DFT results

Task: estimate the BEEF-vdW on rev-vdW-DF2 geometries result for an ordered monolayer of the thiol C18H38S (R-SH → RS* + H*, R = octadecyl, H* on a surface anion) on clean alpha-Al2O3 (1-102) (remark: this kind of calculation missed its lab check).
Answer: most favorable packing density by energy per molecule (2.74 or 4.11) 2.74 molecules/nm²

Task: estimate the r²SCAN+rVV10 on rev-vdW-DF2 geometries result for an ordered monolayer of the phosphonic acid C12H11O3P (R-PO(OH)2 → RPO3H* + H*, R = biphenyl-4-yl, H* on a surface anion) on bare rutile SnO2(110) (remark: this kind of calculation missed its lab check; sensitive to the slab's thickness; at one density or more, not every molecule is bonded to the surface; at one density or more, protons moved, so the layer isn't quite the equation's product; at one density or more, a proton has passed between the heads, so the equation gives their average form).
Answer: grafting density giving the lowest per-molecule energy (of 2.33, 3.11 and 4.66) 2.33 molecules/nm²

Q: What does BEEF-vdW on rev-vdW-DF2 geometries give for an ordered monolayer of the carboxylic acid C7HF5O2 (R-COOH → RCOO* + ½ H2, R = pentafluorophenyl) on pristine Ag(111) (remark: this kind of calculation missed its lab check)?
A: The grafting density giving the lowest per-molecule energy (of 2.78, 3.47 and 3.97) is 3.47 molecules/nm².

Task: estimate the r²SCAN+rVV10 on rev-vdW-DF2 geometries result for an ordered monolayer of the alcohol C12H26O (R-OH → RO* + ½ H2, R = dodecyl) on pristine Pt(111) (remark: this kind of calculation missed its lab check).
Answer: grafting density giving the lowest per-molecule energy (of 3.75, 4.28 and 5) 3.75 molecules/nm²

Q: What does BEEF-vdW on rev-vdW-DF2 geometries give for an ordered monolayer of the amine C10H6F17N (R-NH2 → RNH2*, R = 1H,1H,2H,2H-perfluorodecyl) on bare monoclinic ZrO2(001) substrate (remark: this kind of calculation missed its lab check; at one density or more, includes a rearrangement of the surface)?
A: The grafting density giving the lowest per-molecule energy (of 1.86, 2.48 and 3.73) is 2.48 molecules/nm².

Task: estimate the BEEF-vdW on rev-vdW-DF2 geometries result for an ordered monolayer of the sulfonic acid C6H6O3S (R-SO3H → RSO3* + H*, R = phenyl, H* on a surface anion) on bare tetragonal SrTiO3(001), TiO2-ended (remark: this kind of calculation missed its lab check).
Answer: grafting density giving the lowest per-molecule energy (of 2.2, 3.3 and 4.95) 3.30 molecules/nm²

Q: What does rev-vdW-DF2 give for an ordered monolayer of the phosphonic acid C6H6F9O3P (R-PO(OH)2 → RPO3H* + ½ H2, R = 1H,1H,2H,2H-perfluorohexyl) on pristine Ru(0001) (remark: this kind of calculation missed its lab check)?
A: The grafting density giving the lowest per-molecule energy (of 2.27, 2.65 and 3.17) is 3.17 molecules/nm².